DFT results

Within PBEsol ΔSCF on r²SCAN+rVV10 geometries, a Cl atom (in a molecule with no bond to the surface; bonded to W; one of 6 alike) of intact adsorbed WCl6 on amorphous SiO2 with 4.1 OH per nm² (coverage 0.69 per nm²) (remark: not checked against measurements; one small patch, and a learned potential made the glass; the surface is metastable, as it has a lower form; less sure, as electrons probably drifted into a level that the hole pulls down) is found to have a Cl 2p3/2 XPS chemical shift referenced to the Cl atom bonded to W in the free WCl6 molecule of -0.47 eV.
An O atom (bonded to 1 In and 2 Ga; 2.55 Å from the defect) at an O vacancy with one H 2.8 Å away (charge -1; as H on metal; the missing O was bonded to 3 Ga; the metals nearest to the vacant site are Ga at 1.5 Å, Ga at 1.7 Å, Ga at 2.2 Å, Ga at 3.2 Å and Ga at 3.3 Å) in amorphous indium-gallium oxide (1:5 In:Ga) was studied in r²SCAN (remark: such values missed their lab check; a learned potential made the glass; metals trap two of the electrons, and in HSE06 such forms are almost never as stable as charge +1), where its ¹⁷O QCC (C_Q) equals -4.97 MHz and its asymmetry parameter of the nuclear quadrupole interaction equals 0.38.
An O atom (of a hydroxyl; neighbours Zn at 1.98 Å (which has 4 O), In at 2.17 Å (6 O), Zn at 2.19 Å (5 O); H at 1.013 Å; 1.01 Å from the defect) at interstitial H (charge +1; as a hydroxyl; nearest metals Zn at 2.4 Å, Zn at 2.5 Å, In at 2.5 Å, Ga at 2.7 Å and In at 2.7 Å) in amorphous phase of In-Ga-Zn-O with 2:1:3 cation stoichiometry (broadening of 1 eV, energy axis shifted so the ZnO peak matches experiment) was studied in LAK with a full core hole on r²SCAN geometries (remark: not checked against measurements; a learned potential made the glass; includes a lasting rearrangement of the glass), where its absolute height of the 1st of 3 peaks in the oxygen K-edge absorption spectrum equals 0.78 Mb, its cross section at the 2nd of 3 maxima in the O K-edge NEXAFS equals 0.93 Mb and its O K-edge XANES peak cross-section (peak 3 of 3) equals 1.13 Mb.
Within LAK on r²SCAN geometries, an O atom (bonded to 4 In; 2.76 Å from the defect) at an O vacancy holding two H (charge +2; as one H on metal and a hydroxyl; the missing O was bonded to 2 Ga and 1 Zn; nearest metals Ga at 1.8 Å, Zn at 1.9 Å, Ga at 2.8 Å, Ga at 3.2 Å and In at 3.5 Å) in amorphous phase of In-Ga-Zn-O with 10:1:1 cation stoichiometry (remark: such values missed their lab check; a learned potential made the glass) is found to have a ¹⁷O QCC (C_Q) of 3.07 MHz.
The 12 Zn atoms in amorphous gallium-zinc oxide (5:1 Ga:Zn) (defect-free quenched configuration #3) was studied in r²SCAN (remark: not checked against measurements; a learned potential made the glass), where its standard deviation of per-atom Zn 1s binding-energy shifts in the initial-state approximation equals 0.21 eV, its minimum initial-state Zn 1s binding energy shift relative to the mean equals -0.40 eV and its most positive initial-state Zn 1s chemical shift from the average binding energy of these zinc atoms equals 0.49 eV.
Within ωB97X-D3(BJ), the gas-phase reaction Mo(N(CH3)2)4 + Si(OH)(NH2)3 → Mo(OSi(NH2)3)(N(CH3)2)3 + HN(CH3)2 (second reactant: a molecular model of a silanol on nitride; surface modeled: silicon nitride) is found to have a length of the newly formed H–N bond in the second product of 1.01 Å and a BO_Mayer(H–N) of the new bond in product 2 of 0.98.
H interstitial in amorphous In-Sn-O (In:Sn = 9:1) (structure 6, 153 atoms per cell, E_F = E_C, μ = ½E(H2)) was studied in HSE06 (remark: a learned potential made the glass; not checked against measurements), where its formation energy of the most favorable site in the +1 charge state equals -1.89 eV and its minimum E_form over sites (q = -1, non-hydride structures omitted at q = -1) equals 1.26 eV.
Iron substituting for aluminum (FeAl) in luzonite-type Ga0.75Al0.25As (alloy with ordered site occupancies) was studied in r²SCAN, where its Q_Bader(Fe), q = 0 equals 0.85 e and its Q_Bader(Fe), q = -1 equals 0.73 e.